Task: estimate the r2SCAN+rVV10 result for Y5Ge3 (0001) (P6_3/mcm) grown on SiO2 (101) (I-42d) (remark: this method failed a lab check: work of separation).
Answer: ideal work of separation 1.97 J m-2

Q: What does r2SCAN+rVV10 give for HgNaO4Re (Cmcm, no. 63)?
A: The electric field gradient Vzz at Hg is -3.29 ×10²¹ V/m² and the EFG asymmetry parameter η at the Hg site is 0.01.

Q: What does r2SCAN give for CaIrP2Rh (P3_221, no. 154)?
A: The electric field gradient Vzz at Ir is 14.6 ×10²¹ V/m², the EFG asymmetry parameter η at the Ir site is 0.51, the Ir NQCC (absolute value) is 288 MHz and the highest-frequency Ir NQR line is 150 MHz.

Q: What does HSE06 + spin-orbit coupling give for Al0.8125Ga0.1875N/In0.25Al0.75N on GaN(0001) (remark: this method failed a lab check: barrier for holes)?
A: The Ev(Al0.8125Ga0.1875N) - Ev(In0.25Al0.75N) is -0.133 eV.